| Formula | Space group | Theory | Result |
|---|---|---|---|
| Al2MnBeO6 | P2_1/c | HSE06 | largest atomic magnetic moment 2.51 Bohr magnetons; magnetic polarization J 0.00 T; energy change from FM to the most stable non-FM ordering -12 meV per magnetic atom |
| Bi7Rh7V6 | P1 | r2SCAN+rVV10 | largest atomic magnetic moment 1.85 Bohr magnetons; magnetic polarization J 0.00 T |